Calculated properties

When monoclinic YInScAlN$_{4}$ (No. 8) is calculated with GGA-PBE (remark: doubtful), the hole mass (harmonic mean over directions) is 2.102 m_e. When trigonal MgSnN$_{2}$ (No. 156) is calculated with LAK (remark: doubtful), the hole mass (harmonic mean over directions) is 0.426 m_e. We ran PBE+D3(BJ) on beta-GaSe and found that its hole mass (harmonic mean over directions) is 0.216 m_e. As measured, it has a hole mass of 0.8 m_e (hexagonal, in the basal plane). When monoclinic MgZnCd$_{2}$O$_{4}$ (No. 6) is calculated with GGA-PBEsol, the hole mass (harmonic mean over directions) is 0.375 m_e, the shear modulus (Hill average) is 27.10 GPa, the Young's modulus (Hill average) is 75.50 GPa, the highest zone-centre vibration of the computed cell is 535.5 cm⁻¹, the energy of mixing from MgZn3O4 and MgCd3O4 in the Pm structure is -1.246 meV/atom and the Poisson's ratio (Hill average) is 0.393. When a sheet of Hf3ZrS4Se4 (P3m1) (2 layers) is calculated with PBE+D3(BJ), the hole mass (harmonic mean over directions) is 0.207 m_e. We ran rev-vdW-DF2 on a 2D slab of 1T-HfS$_{2}$ (No. 164) (2-layer slab) and found that its hole mass (harmonic mean over directions) is 0.256 m_e. When cubic Zr$_{3}$SnC$_{4}$ (No. 215) is calculated with WC, the hole mass (harmonic mean over directions) is 0.938 m_e. We ran r2SCAN+D4 on Sb4SeS3Te2 (Pm) and found that its hole mass (harmonic mean over directions) is 0.342 m_e and its energy of mixing from Sb2Se2Te and Sb2S2Te in the R3m structure is -7.161 meV/atom. We ran GGA-PBEsol on monoclinic YScNb$_{2}$O$_{8}$ (No. 3) (remark: doubtful) and found that its hole mass (harmonic mean over directions) is 2.357 m_e. We ran r²SCAN on triclinic Ag$_{2}$CdHgAs$_{2}$S$_{6}$ (No. 1) and found that its hole mass (harmonic mean over directions) is 1.073 m_e and its energy of mixing from AgHgAsS3 and AgCdAsS3 in the Cc structure is 0.640 meV/atom. We ran GGA-PBE on rhombohedral BiGaO$_{3}$ (No. 155) and found that its hole mass (harmonic mean over directions) is 1.222 m_e, its highest zone-centre vibration of the computed cell is 543.6 cm⁻¹, its shear modulus (Hill average) is 47.19 GPa, its Young's modulus (Hill average) is 127.4 GPa, its elastic constant C11 is 238.3 GPa and its elastic constant C12 is 119.9 GPa. We ran r²SCAN on monoclinic SnSi$_{11}$ (No. 5) and found that its hole mass (harmonic mean over directions) is 0.210 m_e.